Computed values

## BRh6Sc2 (Fm-3m, cubic), neutral B monovacancy (V_B), 36-atom cell, from the pure elements
DFT (PBEsol) results
energy of formation: 2.3 eV

## MoP4Ta2W (P-6m2, hexagonal), neutral Ta monovacancy (V_Ta), 32-atom cell, from the pure elements
MACE-MPA-0 (machine-learned potential) results
energy of formation: 2.7 eV

## Au4Ba2Ge3Mg (P-4m2, tetragonal), neutral native Mg interstitial (Mg_i), 30-atom cell, from the pure elements
r²SCAN+SOC results
remark: doubtful: it includes the strain energy of another functional's geometry
energy of formation: 0.9 eV

## Mo4S7Te (Cm, monoclinic), neutral S monovacancy (V_S) (site 4 of 7), 24-atom cell, from the pure elements
HSE06+D3(BJ) results
remark: doubtful: it includes the strain energy of another functional's geometry
energy of formation: 3.8 eV

## K3CuC4N4 (R3c), neutral K interstitial, 48-atom cell, from the pure elements
DFT-LDA results
remark: doubtful: it includes the strain energy of another functional's geometry
energy of formation: 1.1 eV

## Gd2ZnO4 (C2/m), neutral O vacancy (site 3 of 4), 28-atom cell, from the pure elements
MACE-MPA-0 (machine-learned potential) results
energy of formation: 4.6 eV

## Au3Se4Ta (P-43m, cubic), neutral Se-on-Au antisite defect (Se_Au), 32-atom cell, from the pure elements
r2SCAN meta-GGA results
energy of formation: 2.9 eV

## HfN6Ta5 (P-3m1, trigonal), neutral Hf monovacancy (V_Hf), 48-atom cell, from the pure elements
PET-OMAD-S (machine-learned potential) results
energy of formation: 1.9 eV

## AlGa3N4 (I-42m, tetragonal), neutral Ga monovacancy (V_Ga) (site 2 of 2), 32-atom cell, from the pure elements
MACE-MPA-0+D3(BJ) (machine-learned potential) results
energy of formation: 7.4 eV

## C5GeSi4 (C2, monoclinic), neutral C monovacancy (V_C) (site 3 of 3), 40-atom cell, from the pure elements
BLYP results
remark: doubtful: it includes the strain energy of another functional's geometry
energy of formation: 3.1 eV

## Ba2Fe3LaO9 (P-3m1, trigonal), neutral O monovacancy (V_O) (site 1 of 2), 45-atom cell, from the pure elements
r2SCAN meta-GGA results
energy of formation: 2.1 eV

## B4Mo2Ti3W (Amm2, orthorhombic), neutral Mo monovacancy (V_Mo), 30-atom cell, from the pure elements
DFT (PBEsol) results
energy of formation: 4.8 eV

## CdSe2Zn (I-42d, tetragonal), neutral native Se interstitial (Se_i), 32-atom cell, from the pure elements
DFT (PBEsol) results
energy of formation: 1.8 eV

## AgSSeY (Cmm2, orthorhombic), neutral S-on-Se antisite defect (S_Se), 32-atom cell, from the pure elements
PET-OMAD-S+D3(BJ) (machine-learned potential) results
energy of formation: -0.5 eV

## aluminum niobate (AlNbO4) (P2/c, monoclinic), neutral O monovacancy (V_O) (next to 2 Al and 1 Nb), 48-atom cell, from the pure elements
DFT (PBEsol) results
energy of formation: 5.9 eV

## Ca4Mg (Cc), neutral Mg vacancy, 30-atom cell, Ca-rich
DFT (PBEsol) results
energy of formation: 0.6 eV

## Hf2NbO8Ta (Cmm2, orthorhombic), neutral O monovacancy (V_O) (site 3 of 4), 24-atom cell, from the pure elements
SCAN+rVV10 results
remark: doubtful: it includes the strain energy of another functional's geometry
energy of formation: 6.6 eV

## Al4MgO7 (C2/c, monoclinic), neutral native Mg interstitial (Mg_i), 48-atom cell, from the pure elements
AM05 results
remark: doubtful: it includes the strain energy of another functional's geometry
energy of formation: 3.1 eV

## Al2Ga5P4Sb3 (Cm, monoclinic), neutral Al-on-Ga antisite defect (Al_Ga) (site 4 of 5), 42-atom cell, from the pure elements
PET-OMat-S (machine-learned potential) results
energy of formation: -0.1 eV

## InGa5As4Sb2 (P3m1), neutral As-on-Ga antisite (site 2 of 5), 36-atom cell, from the pure elements
SCAN results
remark: doubtful: it includes the strain energy of another functional's geometry
energy of formation: 1.6 eV

## Zr2TiNbN4 (P4mm), neutral N vacancy (next to 1 Ti and 5 Zr), 32-atom cell, from the pure elements
r²SCAN+SOC results
energy of formation: 3.6 eV

## InGaAl4As6 (P3m1), neutral As-on-In antisite, 48-atom cell, from the pure elements
mBEEF results
remark: doubtful: it includes the strain energy of another functional's geometry
energy of formation: 1.5 eV

## Pb3Se3SnTe (Amm2, orthorhombic), neutral Pb-on-Sn antisite defect (Pb_Sn), 32-atom cell, from the pure elements
r2SCAN meta-GGA results
energy of formation: -0.5 eV

## YZr11 (P6/mmm), neutral Zr vacancy (next to 12 Zr), 36-atom cell, Zr-rich
r²SCAN+SOC results
remark: doubtful: it includes the strain energy of another functional's geometry
energy of formation: 1.2 eV